Simulation summary

Within r2SCAN+rVV10, the BaCaSi (100) surface (space group #62) (thickness t = 12.7 Å) is found to have a surface energy per unit area of 1.04 J/m^2.